Simulation summary

Lu/Ta co-substituted Pca2₁ ZrO₂ (Lu on 3.12% of cation sites, Ta on 3.12% of cation sites), no applied stress, one quasirandom Zr₃₀LuTaO₆₄ supercell, single-domain homogeneous reversal by way of the T phase (P4_2/nmc) / LDA (remark: not checked against measurements) / energy barrier for polarization reversal: 38.4 meV per formula unit / end-point energy difference of the switching path (final minus initial) at fixed dopant arrangement: -1.0 meV per formula unit / ferroelectric polarization P_s along c, half of the total reversal 2P_s: 56.4 μC/cm²